DFT results

Within r²SCAN, ZrFe4Sb in F-43m is found to have a CIE L* of 81, a redness (a*) of -1, a color parameter b* of 3 and a chroma (C*ab) of 3.

Ca2MgNi2 in No. 15 was studied in r²SCAN, where its CIE L* equals 81, its redness (a*) equals 0.00, its color parameter b* equals 3 and its chroma (C*ab) equals 3.

Hf3Zr7Ga3Sb3 in P-62m was studied in r²SCAN, where its CIE L* equals 77, its redness (a*) equals -1, its color parameter b* equals 1 and its chroma (C*ab) equals 2.

Y8AgGe3Te4 in No. 166 was studied in r2SCAN+rVV10, where its CIE L* equals 67, its redness (a*) equals 0.00, its color parameter b* equals 4 and its chroma (C*ab) equals 4.

Within r²SCAN, Zr4InC2Bi in No. 187 is found to have a CIE L* of 78, a redness (a*) of -6, a color parameter b* of 13 and a chroma (C*ab) of 14.

Sc4IrAl12 in Im-3m was studied in r²SCAN, where its CIE L* equals 81, its redness (a*) equals -3, its color parameter b* equals 2 and its chroma (C*ab) equals 4.

Na2PdIn8 in No. 123 was studied in r²SCAN, where its CIE L* equals 93, its redness (a*) equals 0.00, its color parameter b* equals -1 and its chroma (C*ab) equals 1.

Within r²SCAN, Ti3PO in No. 63 is found to have a CIE L* of 80, a redness (a*) of -1, a color parameter b* of 5 and a chroma (C*ab) of 6.

Zn7In in No. 225 was studied in r²SCAN, where its CIE L* equals 94, its redness (a*) equals 6, its color parameter b* equals 5 and its chroma (C*ab) equals 8.

La5Se5S in No. 12 was studied in r2SCAN+rVV10, where its CIE L* equals 44, its redness (a*) equals -11, its color parameter b* equals -3 and its chroma (C*ab) equals 11.

BaSr2LaPd in No. 123 was studied in r²SCAN, where its CIE L* equals 79, its redness (a*) equals -1, its color parameter b* equals 4 and its chroma (C*ab) equals 5.

Within r²SCAN, MgPdIn in No. 62 is found to have a CIE L* of 82, a redness (a*) of 0.00, a color parameter b* of 2 and a chroma (C*ab) of 2.

Within r²SCAN, Hf3NiIr2ZnAl2 in No. 38 is found to have a CIE L* of 76, a redness (a*) of 3, a color parameter b* of -3 and a chroma (C*ab) of 4.

Yb2CdPb in No. 225 was studied in r²SCAN, where its CIE L* equals 79, its redness (a*) equals 4, its color parameter b* equals -7 and its chroma (C*ab) equals 8.

Within r²SCAN, Ca2Au6In3 in No. 65 is found to have a CIE L* of 89, a redness (a*) of -1, a color parameter b* of 4 and a chroma (C*ab) of 4.

ScNi3C in Pm-3m was studied in r²SCAN, where its CIE L* equals 70, its redness (a*) equals 0.00, its color parameter b* equals 1 and its chroma (C*ab) equals 1.

Within r²SCAN, La2Ni4PdGe3 in No. 115 is found to have a CIE L* of 78, a redness (a*) of 0.00, a color parameter b* of 10 and a chroma (C*ab) of 10.

Hf3Co2Rh in P4/mmm was studied in r²SCAN, where its CIE L* equals 71, its redness (a*) equals 0.00, its color parameter b* equals -2 and its chroma (C*ab) equals 2.

Pd2Ag4Au5 in No. 12 was studied in r²SCAN, where its CIE L* equals 82, its redness (a*) equals 2, its color parameter b* equals 7 and its chroma (C*ab) equals 7.

Li2La2Rh4B in No. 139 was studied in r²SCAN, where its CIE L* equals 76, its redness (a*) equals 1, its color parameter b* equals -3 and its chroma (C*ab) equals 3.

Co2Pt2GeSi in No. 99 was studied in r²SCAN, where its CIE L* equals 77, its redness (a*) equals -3, its color parameter b* equals 3 and its chroma (C*ab) equals 4.

Within r²SCAN, PdAuO2 in No. 12 is found to have a CIE L* of 66, a redness (a*) of 1, a color parameter b* of 10 and a chroma (C*ab) of 10.

Sr2Ir4Sn3Ge in No. 115 was studied in r²SCAN, where its CIE L* equals 78, its redness (a*) equals 0.00, its color parameter b* equals 6 and its chroma (C*ab) equals 6.

Within r²SCAN, Sr2Mg6Al in No. 12 is found to have a CIE L* of 87, a redness (a*) of 1, a color parameter b* of 1 and a chroma (C*ab) of 1.